{"formula": "α-AlLiO₂", "case": "(11-20) facet, thickness t = 8.5 Å", "xc": "PBEsol+D3(BJ)", "ionization energy [eV]": 5.9}